First-principles data

Crystal; Space group; System; Method; Calculated band gap [eV]; experiment
C14H10N4O4; P-1; -; HSE06+D3(BJ); 4.2; -
scheelite-type SrMoO4; I41/a; at p = 4 GPa; r2SCAN; 4.1; -
Ti3Sn; Pm-3m; biaxially strained by +0.8% in the (001) plane; HSE12s; 0.0; -
C5H5NO3S; P21/c; -; HSE06+D3; 4.3; -
Sn4PbMgSe6; C2/m; -; LDA; 0.2; -
Zr2N2O; I4/mmm; -; evGW0@r²SCAN; 2.9; -
Cr3C2; Cmcm; -; HSE06; 0.0; Cr3C2 (Pnma): band gap 0 eV (metallic, no gap)
W2VSe6; Cm; -; r²SCAN+D3(BJ); 0.0; -
Au9CuAg2; Cmmm; at p = 4 GPa; HSE06; 0.0; -
infinite-layer LaNiO2; -; uniaxial strain ε = +2.4% along [001]; optPBE-vdW; 0.0; -
MnS6F2; C2/m; ferromagnetic order; DD-r²SCANH; 2.9; -
CoRhNiAg; Cmm2; -; HSE06; 0.0; -
YFeC2; P4/nmm; at the lattice parameters of LuFeC2; OFR2; 0.0; -
ordered GaP0.75As0.25; I-42m; -; LDA; 1.3; GaP0.75As0.25 (alloy, F-43m): band gap 2.12 eV (300 K, indirect, single-crystal epitaxial film, optical measurement)
Ga2IBr; C2/m; -0.8% biaxial strain in the (001) plane; HSE06+D3; 1.3; -
SiBi4Se7; P-3m1; -; PBE0-1/3+SOC; 0.9; -